Simulation summary

DFT (r2SCAN) run on KCd2Zn2P3 [R-3m] finished: interband imaginary permittivity ε″ at 0.5 eV = 0.80, interband imaginary permittivity ε″ at 0.75 eV = 0.61, interband imaginary permittivity ε″ at 1 eV = 0.56, interband imaginary permittivity ε″ at 1.25 eV = 1.3, interband imaginary permittivity ε″ at 1.5 eV = 6.8, interband imaginary permittivity ε″ at 2 eV = 4.7
DFT (r2SCAN) run on SrLa5In6 [Immm] finished: interband imaginary permittivity ε″ at 0.5 eV = 17, interband imaginary permittivity ε″ at 0.75 eV = 31, interband imaginary permittivity ε″ at 1 eV = 39, interband imaginary permittivity ε″ at 1.25 eV = 38, interband imaginary permittivity ε″ at 1.5 eV = 31, interband imaginary permittivity ε″ at 2 eV = 24
DFT (r2SCAN) run on CaRh2Ge2 [P4/nmm] finished: interband imaginary permittivity ε″ at 0.5 eV = 87, interband imaginary permittivity ε″ at 0.75 eV = 57, interband imaginary permittivity ε″ at 1 eV = 34, interband imaginary permittivity ε″ at 1.25 eV = 34, interband imaginary permittivity ε″ at 1.5 eV = 23, interband imaginary permittivity ε″ at 2 eV = 12
DFT (r2SCAN) run on Eu2AgSi3 [Fddd] finished: interband imaginary permittivity ε″ at 0.5 eV = 34, interband imaginary permittivity ε″ at 0.75 eV = 20, interband imaginary permittivity ε″ at 1 eV = 16, interband imaginary permittivity ε″ at 1.25 eV = 15, interband imaginary permittivity ε″ at 1.5 eV = 13, interband imaginary permittivity ε″ at 2 eV = 13
DFT (r2SCAN) run on La2Ni4ZnSb3 [P-4m2] finished: interband imaginary permittivity ε″ at 0.5 eV = 71, interband imaginary permittivity ε″ at 0.75 eV = 29, interband imaginary permittivity ε″ at 1 eV = 23, interband imaginary permittivity ε″ at 1.25 eV = 17, interband imaginary permittivity ε″ at 1.5 eV = 14, interband imaginary permittivity ε″ at 2 eV = 13
DFT (r2SCAN) run on Heusler MgNi2In finished: interband imaginary permittivity ε″ at 3 eV = 14, interband imaginary permittivity ε″ at 5 eV = 6.5
DFT (r2SCAN) run on Sc3Ir2Ga [P4/mmm] finished: interband imaginary permittivity ε″ at 0.5 eV = 49, interband imaginary permittivity ε″ at 0.75 eV = 48, interband imaginary permittivity ε″ at 1 eV = 36, interband imaginary permittivity ε″ at 1.25 eV = 32, interband imaginary permittivity ε″ at 1.5 eV = 35, interband imaginary permittivity ε″ at 2 eV = 18
r2SCAN+rVV10 run on In3Te4 [R-3m] finished: interband imaginary permittivity ε″ at 0.5 eV = 0.04, interband imaginary permittivity ε″ at 0.75 eV = 12, interband imaginary permittivity ε″ at 1 eV = 16, interband imaginary permittivity ε″ at 1.25 eV = 7.7, interband imaginary permittivity ε″ at 1.5 eV = 8.9, interband imaginary permittivity ε″ at 2 eV = 13
DFT (r2SCAN) run on FeAl5 [Pmma] finished: interband imaginary permittivity ε″ at 0.5 eV = 54, interband imaginary permittivity ε″ at 0.75 eV = 57, interband imaginary permittivity ε″ at 1 eV = 44, interband imaginary permittivity ε″ at 1.25 eV = 37, interband imaginary permittivity ε″ at 1.5 eV = 43, interband imaginary permittivity ε″ at 2 eV = 40
DFT (r2SCAN) run on Pt9Sn2Sb [P4/mmm] finished: interband imaginary permittivity ε″ at 0.5 eV = 20, interband imaginary permittivity ε″ at 0.75 eV = 18, interband imaginary permittivity ε″ at 1 eV = 18, interband imaginary permittivity ε″ at 1.25 eV = 14, interband imaginary permittivity ε″ at 1.5 eV = 15, interband imaginary permittivity ε″ at 2 eV = 40
DFT (r2SCAN) run on Nb2CrMn [P4/mmm] finished: interband imaginary permittivity ε″ at 0.5 eV = 42, interband imaginary permittivity ε″ at 0.75 eV = 33, interband imaginary permittivity ε″ at 1 eV = 23, interband imaginary permittivity ε″ at 1.25 eV = 24, interband imaginary permittivity ε″ at 1.5 eV = 27, interband imaginary permittivity ε″ at 2 eV = 35
DFT (r2SCAN) run on HfRuIr6 [P4/mmm] finished: interband imaginary permittivity ε″ at 3 eV = 20, interband imaginary permittivity ε″ at 5 eV = 11
DFT (r2SCAN) run on LaZrGa3 [Cmcm] finished: interband imaginary permittivity ε″ at 3 eV = 13, interband imaginary permittivity ε″ at 5 eV = 11
DFT (r2SCAN) run on Ag6ZnAl [P4/mmm] finished: interband imaginary permittivity ε″ at 0.5 eV = 97, interband imaginary permittivity ε″ at 0.75 eV = 28, interband imaginary permittivity ε″ at 1 eV = 11, interband imaginary permittivity ε″ at 1.25 eV = 6.1, interband imaginary permittivity ε″ at 1.5 eV = 4.0, interband imaginary permittivity ε″ at 2 eV = 7.9
DFT (r2SCAN) run on Pd4Pt5Ge4 [I4/m] finished: interband imaginary permittivity ε″ at 3 eV = 12, interband imaginary permittivity ε″ at 5 eV = 8.7
DFT (r2SCAN) run on Hf6CoAl2 [P-62m] finished: interband imaginary permittivity ε″ at 0.5 eV = 47, interband imaginary permittivity ε″ at 0.75 eV = 33, interband imaginary permittivity ε″ at 1 eV = 24, interband imaginary permittivity ε″ at 1.25 eV = 24, interband imaginary permittivity ε″ at 1.5 eV = 22, interband imaginary permittivity ε″ at 2 eV = 18
DFT (r2SCAN) run on Zn2InAl2 [I4/mmm] finished: interband imaginary permittivity ε″ at 0.5 eV = 45, interband imaginary permittivity ε″ at 0.75 eV = 61, interband imaginary permittivity ε″ at 1 eV = 63, interband imaginary permittivity ε″ at 1.25 eV = 86, interband imaginary permittivity ε″ at 1.5 eV = 51, interband imaginary permittivity ε″ at 2 eV = 37
DFT (r2SCAN) run on YOsB4 [Pbam] finished: interband imaginary permittivity ε″ at 0.5 eV = 33, interband imaginary permittivity ε″ at 0.75 eV = 23, interband imaginary permittivity ε″ at 1 eV = 18, interband imaginary permittivity ε″ at 1.25 eV = 17, interband imaginary permittivity ε″ at 1.5 eV = 14, interband imaginary permittivity ε″ at 2 eV = 11
DFT (r2SCAN) run on PaO2 [Fm-3m] finished: interband imaginary permittivity ε″ at 0.5 eV = 18, interband imaginary permittivity ε″ at 0.75 eV = 29, interband imaginary permittivity ε″ at 1 eV = 16, interband imaginary permittivity ε″ at 1.25 eV = 8.4, interband imaginary permittivity ε″ at 1.5 eV = 6.2, interband imaginary permittivity ε″ at 2 eV = 1.3
DFT (r2SCAN) run on CaV2Al20 [Fd-3m] finished: interband imaginary permittivity ε″ at 0.5 eV = 107, interband imaginary permittivity ε″ at 0.75 eV = 111, interband imaginary permittivity ε″ at 1 eV = 102, interband imaginary permittivity ε″ at 1.25 eV = 63, interband imaginary permittivity ε″ at 1.5 eV = 49, interband imaginary permittivity ε″ at 2 eV = 32
DFT (r2SCAN) run on ScNiZn4 [C2/m] finished: interband imaginary permittivity ε″ at 3 eV = 15, interband imaginary permittivity ε″ at 5 eV = 6.2
DFT (r2SCAN) run on CaPd7 [Fm-3m] finished: interband imaginary permittivity ε″ at 0.5 eV = 117, interband imaginary permittivity ε″ at 0.75 eV = 58, interband imaginary permittivity ε″ at 1 eV = 41, interband imaginary permittivity ε″ at 1.25 eV = 31, interband imaginary permittivity ε″ at 1.5 eV = 19, interband imaginary permittivity ε″ at 2 eV = 16
DFT (r2SCAN) run on Sr2AgAu6Al [C2/m] finished: interband imaginary permittivity ε″ at 0.5 eV = 68, interband imaginary permittivity ε″ at 0.75 eV = 38, interband imaginary permittivity ε″ at 1 eV = 29, interband imaginary permittivity ε″ at 1.25 eV = 25, interband imaginary permittivity ε″ at 1.5 eV = 20, interband imaginary permittivity ε″ at 2 eV = 16
DFT (r2SCAN) run on ordered MnSb0.5As0.5 [P-6m2] finished: interband imaginary permittivity ε″ at 0.5 eV = 97, interband imaginary permittivity ε″ at 0.75 eV = 63, interband imaginary permittivity ε″ at 1 eV = 29, interband imaginary permittivity ε″ at 1.25 eV = 20, interband imaginary permittivity ε″ at 1.5 eV = 17, interband imaginary permittivity ε″ at 2 eV = 12